DFT results

Within PW6B95-D3(BJ)//ωB97X-D3(BJ), the reactant complex of the gas-phase ligand exchange CoCl2 + SiH3N(CH3)2 → Co(N(CH3)2)Cl + SiH3Cl (quartet electronic state) (remark: not checked against measurements) is found to have a relative enthalpy at 298 K (vs. separated reactants) of -109.5 kJ/mol.

Within rev-vdW-DF2, Ti on W's site in free-standing monolayer WS2 (2H) under 2% biaxial compression (remark: a lower bound, as the guest's own compounds aren't counted; not checked against measurements) is found to have a formation energy E$_{f}$ of the neutral defect in the W-rich limit, relative to hcp Ti of -0.06 eV and a formation energy E$_{f}$ of the neutral defect in the S-rich limit, relative to hcp Ti of -2.51 eV.

Within r²SCAN, orthorhombic antipolar HfO$_{2}$ (space group No. 61, Pbca) containing magnesium on 3.12% and niobium on 6.25% of its cation sites (zero stress, one Hf$_{29}$Nb$_{2}$MgO$_{64}$ special quasirandom structure (SQS)) (remark: not checked against measurements) is found to have a smallest pseudocubic lattice constant of 4.993 angstrom, an intermediate pseudocubic lattice parameter of 5.054 angstrom and a longest cell edge in the pseudocubic setting of 5.219 angstrom.

The reaction GeCl3* + H* → GeCl2* + HCl(g) (elimination from an adsorbed fragment; the group's Cl leaves with the other site's H, and its Ge atom bonds to that site) at two bonded surface atoms (Ge-GeCl3 and Ge-H) on Si(110) slab with the remaining surface sites capped by H atoms (simulation cell of area 1.25 nm²) was studied in rev-vdW-DF2//r2SCAN+rVV10 (remark: not checked against measurements; the saddle may be that of another motion), where its activation energy equals 1.67 eV, its E$_{a}$,rev (from adsorbed products) equals 0.04 eV and its overall E$_{a}$ (max. rise from any state to a later state, incl. desorption) equals 1.90 eV.